First-principles data

Formula & System & Method & Remark & Result \\
\hline
F dopant at the O site of amorphous In-Ga-O with cation ratio In:Ga = 1:5 & 4-fold O site, pre-defect Ga–O distances 1.89/1.93/2.06/2.28 Å & HSE06 hybrid DFT & a learned potential made the glass; not checked against measurements; one site in one model; includes a lasting rearrangement of the glass & (+1/-1) level's depth below the conduction band minimum -0.82 eV \\
Chevrel phase LuMo$_6$S$_8$ & structure optimized with r2SCAN & r²SCAN + SOC + Boltzmann transport with a constant relaxation time & the same calculation in r2SCAN missed its lab check on Hall coefficients for a constant mean free path; so anisotropic that a polycrystal's value can lie far from the mean & low-field ordinary Hall constant at 295 K for a field applied along the a direction (positive if hole-like) 14.1 ×10⁻¹⁰ m³/C; ordinary Hall resistivity per unit field ρ$_H$/B at 295 K for weak B along c (negative for electron-like conduction) 39.4 ×10⁻¹⁰ m³/C; orientation-averaged normal Hall coefficient at 295 K (low field, negative for n-type conduction) 22.5 ×10⁻¹⁰ m³/C \\
HfCp(NMe2)3 adsorbed on α-cristobalite SiO2(101) with 4.9 single silanols per nm² & adsorbed without dissociation, 0.61/nm² & RPBE-D3//r²SCAN+rVV10 & the same calculation in r2SCAN+rVV10 missed its lab check & adsorption energy (negative if bound) -1.01 eV \\
COS on hydroxylated monoclinic HfO$_2$($\bar{1}$11) with 2.3 terminal and 2.3 bridging OH per nm² & adsorbed without dissociation, 0.76/nm² & r²SCAN+rVV10 & not checked against measurements; at best metastable, as a reacted form is lower in r2SCAN+rVV10 & adsorption energy (negative if bound) -0.77 eV \\
hydrogenated amorphous silicon carbonitride (SiCN:H) with 39% H (modelled as Si36N22C28H54) & reaction Si-C + HF → Si-F + H-C of one molecule with one Si-C bond, at one 1.89 Å bond picked for a low product, with the attacked Si bonded to 1 H, 1 N and 2 C, and the leaving C to 1 H and 3 Si at angles of 90°, 110° and 146° to the bond & PBE0-D3(BJ) on r²SCAN+rVV10 geometries & barely checked against measurements; the glass is a bond-switching model; probably about 0.2 eV too low, to judge by coupled cluster on molecules & E(TS) − E(free molecule) − E(empty glass) 0.76 eV; activation barrier ΔE‡ referenced to the molecule's most stable precursor state at the bond 1.07 eV \\
SiI$_2$OCH$_3$* → SiIOCH$_3$* + I* on the Si-terminated NbSi$_2$(10$\bar{1}$2) surface & - & harmonic transition-state theory on optB88-vdW//rev-vdW-DF2 & the same calculation in rev-vdW-DF2 missed its lab check on barriers & base-10 logarithm of the forward reaction rate constant in s⁻¹ at 200 °C 11.1; base-10 logarithm of the forward reaction rate constant in s⁻¹ at 300 °C 11.3; base-10 logarithm of the forward reaction rate constant in s⁻¹ at 400 °C 11.5 \\
polar orthorhombic (Pca21) ZrO2 with La on 6.25% of the cation sites and compensating vacancies on 1.56% of the O sites, with the dopants filling adjacent cation planes in turn, normal to the polar phase's b axis & stress-free, Zr30La2O63 cell, lowest unconstrained path found for polarization reversal in 32 formula units & r²SCAN+rVV10 & not checked against measurements & energy barrier for polarization reversal 32.8 meV per formula unit \\
substitutional O on the N site at the 180° domain wall lying in the (21$\bar{3}$0) plane of wurtzite AlN & IDB* with kinks every 2½ cells, wall stepping by motion of these kinks, +4% biaxial strain perpendicular to the polar axis, charge state +1, one defect per 83 Å² of wall area & r²SCAN+rVV10 & not checked against measurements; uncorrected for its images' field, which can attract the wall & domain-wall step barrier through the defect, easier direction 0.523 eV; barrier to the wall stepping through the defect in the less favorable direction 0.523 eV; largest overall uphill energy for the domain wall to get past the defect, easier of the two directions 0.766 eV; overall energy barrier for the domain wall to pass the defect, harder direction 0.810 eV \\
organosilicate glass (SiCOH) with two methyl groups to three Si (modelled as Si27C18O45H54) & one H2 molecule, at one cell's lowest site, centred 2.83 Å from the nearest atom of the undisturbed glass, closest contact H to H 2.81 Å & PBE0-D3(BJ) on r²SCAN+rVV10 geometries & not checked against measurements; the glass is a bond-switching model & gas insertion energy E$_{ins}$ (w.r.t. the free gas, negative for binding) -0.17 eV \\
non-resonant production of the fragment ion pair Ba⁺ + OH⁻ by electron impact on gaseous Ba(OH) & - & CCSD(T)//ωB97X-D3(BJ) & not checked against measurements & thermochemical threshold E$_{th}$(0 K) 7.85 eV \\
the gas-phase dissociation SiH3 → SiH2 + H & - & ωB97M-V//ωB97X-D3(BJ) & not checked against measurements & BDE(0 K) 2.81 eV \\
the gas-phase dissociative ionization e⁻ + MnH(CO)4 → MnH(CO)3 + CO⁺ + 2 e⁻ & - & r²SCAN-D4//ωB97X-D3(BJ) & not checked against measurements; the double hybrid and the other functionals disagree; a ground state's spin is unsure & thermochemical threshold E$_{th}$(0 K) 15.75 eV \\
polar orthorhombic (Pca21) HfO2 with Sc on 6.25% of the cation sites and Ta on 6.25% of the cation sites & stress-free, one quasi-random Hf28Sc2Ta2O64 cell, uniform polarization reversal with the polar and spacer layers swapping roles & GGA-PBEsol & not checked against measurements & energy barrier for polarization reversal 81.3 meV per formula unit; reaction energy of polarization switching, E$_{final}$ − E$_{initial}$, without dopant rearrangement 1.0 meV per formula unit; spontaneous polarisation along c, taken as half the switched charge 54.7 μC/cm² \\
single K atom on freestanding pristine monolayer GaS & - & r²SCAN+rVV10 & this method missed its lab check & binding energy at the most stable site, relative to the free atom (positive = bound) 1.27 eV; penetration transition-state energy vs. free atom 2.84 eV; most favorable site energy measured from bulk potassium -0.35 eV; energy of the penetration transition state referenced to bulk K 3.76 eV \\
interstitial fluorine at the coincidence-lattice interface between Si-terminated CoSi$_2$(111) and Si-terminated 3C-SiC(111) & 1.10 nm² of interface per solute atom, surface cell ratio 9:13, relative rotation 13.9°, residual SiC strain 1.5% / 1.5% & RPBE & the same calculation in r2SCAN missed its lab check; an idealized interface, with no sites tried inside the SiC & ΔW$_{sep}$ per solute atom (Rice-Wang), solute on the CoSi$_2$ fracture surface, negative for embrittlement -1.50 eV \\
the gas-phase dissociative ionization e⁻ + RhF6 → RhF5 + F⁺ + 2 e⁻ & - & PBE0-D3(BJ)//ωB97X-D3(BJ) & not checked against measurements & thermochemical threshold E$_{th}$(0 K) 19.36 eV \\